First-principles data

- Ge(100)-(2×1)-H with singly H-terminated dimer atoms, reaction Ge-H* + SiMe3(NMe2) → Ge-SiMe3* + HNMe2 (ligand exchange on a hydrogen-ended surface), A = 1.28 nm² per surface cell: ωB97M-V//r2SCAN+rVV10 (remark: not checked against measurements) activation energy from the adsorbed state 0.93 eV, ETS relative to separated reactants 0.42 eV, reverse barrier height with respect to the products in their adsorbed state 0.86 eV, energetic span of the reaction path, desorption included (largest rise from any state to a later one) 0.93 eV
- amorphous SiO2 with 4.1 OH per nm², carrying the product of O-H* + RuCp2 → O-Ru(C5H5)* + CpH, reaction Ru(C5H5)* + H2 → RuH* + CpH, 1.45 nm² cell: optB88-vdW//r2SCAN+rVV10 (remark: not checked against measurements; a lower path may exist; a structure isn't fully relaxed; one patch of a glass that a learned potential made; the precursor's own reaction is doubtful; the slab has a lower form) activation barrier from the adsorbed state 1.24 eV, ETS relative to the separated reactants 0.92 eV
- Si(111) with one F bonded to every outermost Si atom, etch step (*Si)3Si• + CH2F2(g) → (*Si)3SiF + CH2F(g) (the dangling bond taking F from CH2F2), surface area of 1.15 nm² per cell: r2SCAN+rVV10 (remark: this method missed its lab check on barriers; its electronic state is in doubt; semilocal DFT tends to lower or remove radicals' barriers) activation energy from the adsorbed state 0.69 eV, transition state energy with respect to the separated reactants 0.43 eV, energy barrier of the back reaction from the adsorbed products 1.14 eV, effective barrier including desorption, defined as the largest rise from any state to a later state 0.69 eV
- H/Si(001)-(2×1), H-covered everywhere but the reaction site, reaction SbH3(g) → SbH2* + H* (dissociative adsorption) at the two atoms of one dimer (bare Ge and bare Ge), A = 2.36 nm² per surface cell: RPBE//r2SCAN+rVV10 (remark: r2SCAN+rVV10 missed its lab check on barriers) activation energy from the adsorbed state 0.42 eV, ETS relative to separated reactants 0.22 eV, barrier for the reverse reaction 1.70 eV
- pristine (100) surface of TiN, reaction ZnEt2 → C4H9Zn* + H* (by C-H scission, with the H going to the surface's N; ZnEt2 = diethylzinc), A = 1.16 nm² per cell: r2SCAN+rVV10 (remark: this method missed its lab check on barriers) activation barrier from the adsorbed state 1.43 eV, ETS relative to the separated reactants 0.15 eV
- Mo(110) with 3.6 Cl per nm² on its terrace, etch step *MoO2Cl + *Cl → MoO2Cl2(g) (the Mo is an adatom, and takes Cl from the terrace), 1.12 nm² cell: r2SCAN+rVV10 (remark: not checked against measurements) activation energy Ea 0.66 eV, backward barrier from an intermediate 0.06 eV, effective barrier including desorption, defined as the largest rise from any state to a later state 6.01 eV
- non-crystalline Si3N4 with 4.3 surface NH2 and 4.3 surface NH per square nanometer, reaction CH3O3S* + H2O → MeSO3H + OH* at a full inhibitor layer of methanesulfonic acid (bound by MeSO3H + NH2* → CH3SO3* + NH3; 3.4 per nm²), A = 1.16 nm² per cell: ωB97M-V//r2SCAN+rVV10 (remark: r2SCAN+rVV10 missed its lab check on layers' densities and losses; its edge-sharing tetrahedra may be unusually reactive; one patch of a glass that a learned potential made; the slab has a lower form) activation barrier from the adsorbed state 1.70 eV, ETS relative to the separated reactants 1.10 eV, reaction energy with the products still adsorbed, referenced to the separated reactants -0.48 eV, reaction energy from the separated reactants to the separated products 0.86 eV, reaction energy including product desorption, relative to the separated reactants, with the surface annealed 0.71 eV, desorption energy of the gaseous by-product 1.34 eV
- Ir(111) with a terrace F coverage of 3.9 nm⁻², etch step *IrF4 + *F → IrF5(g) (the Ir is an adatom, and takes F from the terrace), surface area of 1.02 nm² per cell: rev-vdW-DF2//r2SCAN+rVV10 (remark: not checked against measurements) activation energy Ea 0.71 eV, energy barrier of the back reaction from the adsorbed products 0.43 eV
- (000-1) surface of 4H-SiC with H adsorbed on the remaining sites, reaction CH3* + H* → CH2* + H2(g) (elimination from an adsorbed fragment; the group's H leaves with the other site's H) at two neighbouring top atoms (C-CH3 and C-H), in-plane supercell area of 0.98 nm²: RPBE//r2SCAN+rVV10 (remark: not checked against measurements) energy barrier 3.98 eV, back-reaction barrier from the surface-bound products 0.23 eV
- hydroxylated α-Al2O3(0001) with 15.3 bridging OH/nm², reaction O-H* + O-Co(C5H5)* → (O)2Co* + CpH (later ligand exchange; following O-H* + CoCp2 → O-Co(C5H5)* + CpH; the grafted Co is bonded to one O and two OH of the surface), A = 1.37 nm² per surface cell: ωB97M-V//r2SCAN+rVV10 (remark: r2SCAN+rVV10 missed its lab check on barriers; a spin crossing wasn't calculated; the reference surface isn't in its lowest form; the surface rearranged as it relaxed) activation energy from the start of the reaction path 1.83 eV, reverse barrier height with respect to the products in their adsorbed state 0.47 eV, energetic span of the reaction path, desorption included (largest rise from any state to a later one) 2.66 eV
- a-HfO2 with an OH site density of 6.7 sites/nm², reaction C3H9Si* + H2O → C3H10OSi + H* at a full inhibitor layer of (dimethylamino)trimethylsilane (bound by SiMe3(NMe2) + H* → SiC3H9* + C2H7N; 2.5 per nm²), A = 1.19 nm² per cell: ωB97M-V//r2SCAN+rVV10 (remark: r2SCAN+rVV10 missed its lab check on layers' densities and losses; a higher saddle may lie on the way; one patch of a glass that a learned potential made) activation barrier from the adsorbed state 2.02 eV, ETS relative to the separated reactants 0.99 eV
- Cu2O(100) with 5.6 bridging OH per 100 Å² (model for the native oxide on copper), reaction OH* + H2 → H* + H2O, A = 1.43 nm² per cell: HSE06-D3(BJ)//r2SCAN+rVV10 (remark: r2SCAN+rVV10 missed its lab check on barriers) activation barrier from the adsorbed state 1.07 eV, ETS relative to the separated reactants 0.97 eV
- a-TiO2 with an OH site density of 4.1 sites/nm², reaction Hf(MeCp)2Me2 → Hf(MeCp)2Me* + Me* (Hf(MeCp)2Me2 = dimethylbis(methylcyclopentadienyl)hafnium), A = 1.46 nm² per cell: r2SCAN+rVV10 (remark: this method missed its lab check on barriers; a lower path may exist; one patch of a glass that a learned potential made; the saddle may be that of another motion) activation barrier from the adsorbed state 0.72 eV, ETS relative to the separated reactants -0.49 eV, max ΔE‡ from a minimum on the path 0.94 eV